With PET-OMAD-S (machine-learned potential), we obtain for intermetallic Nb₄Zn₃ (space group P6/mmm) a formation energy of -0.12 eV atom⁻¹.

Calculations on Li₂AgCl (lithium silver chloride) (space group Cmcm) with GGA-PBEsol yield a formation energy of -0.88 eV atom⁻¹.

Calculations on RhAgP2O8 (space group C2/m) with GGA-PBEsol (remark: doubtful) yield a formation energy of -1.51 eV atom⁻¹.

Calculations on Cs₄CuAgAs₂ (cesium copper silver arsenide) (space group C2/m) with TM (remark: doubtful: it includes the strain energy of another functional's geometry) yield a formation energy of -0.32 eV atom⁻¹.

With HSE, we obtain for ordered TiW₀.₅Mo₀.₅C₂ (space group C2/m) a formation energy of -0.53 eV atom⁻¹.

Calculations on Pd3Si4 (space group R-3m) with vdW-DF-cx (remark: doubtful: it includes the strain energy of another functional's geometry) yield a formation energy of -0.28 eV atom⁻¹.

With vdW-DF-C09, we obtain for intermetallic Sr₄RhAg₃ (space group R-3m) a formation energy of -0.28 eV atom⁻¹.

With SevenNet-0 (machine-learned potential), we obtain for BaAl2ZrO6 (space group P4/mmm) a formation energy of -2.87 eV atom⁻¹.

With GGA-PBEsol, we obtain for TiPdS2 (space group P-6m2) a formation energy of -0.95 eV atom⁻¹.

Calculations on Sn4S6SeTe (space group R3m) with HSE yield a formation energy of -0.35 eV atom⁻¹.

Calculations on Fe₈Co₄PbGe₃ (iron cobalt lead germanide) (space group P-43m) with SevenNet-l3i5 (machine-learned potential) yield a formation energy of -0.05 eV atom⁻¹.

With PET-OMat-S (machine-learned potential), we obtain for intermetallic HfPt₂Ni (space group I4/mmm) a formation energy of -0.89 eV atom⁻¹.

Calculations on ScGaAl₂O₆ (scandium gallium aluminum oxide) (space group P-3m1) with r²SCAN yield a formation energy of -3.14 eV atom⁻¹.

Calculations on NbW₃S₂Se₄Te₂ (space group P3m1) with LDA (remark: doubtful: it includes the strain energy of another functional's geometry) yield a formation energy of -0.61 eV atom⁻¹.

With RPA@r²SCAN, we obtain for MgGe2 (space group R-3m) (remark: doubtful: it includes the strain energy of another functional's geometry) a formation energy of -0.04 eV atom⁻¹.

Calculations on MgAgAlSe₃ (magnesium silver aluminum selenide) (space group Cm) with rSCAN (remark: doubtful: it includes the strain energy of another functional's geometry) yield a formation energy of -0.96 eV atom⁻¹.